DFT results

When NiW intermetallic in Pmm2 (-1.5% biaxial strain in the (001) plane, other dimensions held) is calculated with DFT-LDA, the density of states N(E) averaged over approximately EF ± 0.2 eV is 0.882 states/eV per atom.

When Fe3Ni3AsP2 in Pm is calculated with DFT (PBE), the density of states N(E) averaged over approximately EF ± 0.2 eV is 0.685 states/eV per atom, the spin polarization near EF is -66.04 % and the largest atomic spin magnetic moment is 1.874 μ_B.

We ran DFT (r2SCAN) on Th2Cu intermetallic in I4/mcm (on the lattice of Th2Au) and found that its density of states N(E) averaged over approximately EF ± 0.2 eV is 1.230 states/eV per atom.

We ran DFT (PBE) on α-NiS in P63/mmc and found that its density of states N(E) averaged over approximately EF ± 0.2 eV is 0.626 states/eV per atom and its Fermi-surface average of vF is 3.628 10⁵ m/s.

When LiPd7 intermetallic in Fm-3m is calculated with RPBE, the density of states N(E) averaged over approximately EF ± 0.2 eV is 1.569 states/eV per atom.

When Li2IrMoO6 (lithium iridium molybdenum oxide) in R-3 is calculated with DFT (PBE), the density of states N(E) averaged over approximately EF ± 0.2 eV is 0.479 states/eV per atom, the spin polarization near EF is -65.72 % and the largest atomic spin magnetic moment is 0.571 μ_B.

When HfZrWC (hafnium zirconium tungsten carbide) in P-6m2 (on the lattice of HfTiWC) is calculated with LAK, the density of states N(E) averaged over approximately EF ± 0.2 eV is 0.720 states/eV per atom.

We ran LAK on Pb2CGe in P-4m2 and found that its density of states N(E) averaged over approximately EF ± 0.2 eV is 0.333 states/eV per atom and its Fermi-surface average of vF is 4.238 10⁵ m/s.